Task: estimate the rev-vdW-DF2 result for ZrTeHI in R3m, rhombohedral.
Answer: atomic volume 23.5 A^3/atom

Task: estimate the r2SCAN result for ordered Ga0.5Al0.5Bi in Pmm2, orthorhombic (+3% equibiaxial strain in (001), other strain components zero).
Answer: nearest-neighbor distance averaged over all atoms 2.809 Å, shortest Ga–neighbor distance in the first coordination shell 2.806 Å and distance from gallium to the furthest atom in its first coordination sphere 2.811 Å

Task: estimate the r2SCAN result for KAsHf2O6 in Amm2 (at 9 GPa).
Answer: unit-cell parameter a 8.023 Å, b lattice parameter 5.612 Å, c 5.792 Å, density ρ 7.220 g/cc, nearest-neighbor distance averaged over all atoms 2.021 Å and shortest O–neighbor distance in the first coordination shell 1.767 Å

Task: estimate the TASK result for ordered Ga0.8Al0.2P in I-4m2, tetragonal (at 6 GPa).
Answer: optical transition energy (median) 5.867 eV

Q: What does HSE06 give for BiSbTe2O7 in C2/m, monoclinic?
A: The density ρ is 6.068 g/cc, the nearest-neighbor distance averaged over all atoms is 1.957 Å, the unit-cell parameter a is 13.27 Å, the b lattice parameter is 7.925 Å, the c is 8.132 Å and the conventional unit-cell parameter β is 116.7 °.

Q: What does HSE06 give for CuBGe4N4 in P-43m, cubic (remark: doubtful: two programs disagree under PBEsol)?
A: The nearest-neighbor distance averaged over all atoms is 1.692 Å, the unit-cell parameter a is 6.457 Å and the mean first-shell distance at the Ge site is 1.619 Å.

Q: What does LDA give for AgCdAlTe3 in Cm, monoclinic?
A: The effective mass of electrons is 0.07 m0.

Q: What does r²SCAN+rVV10 give for La2CoAlO6 in R-3?
A: The effective mass of electrons is 1.28 m0.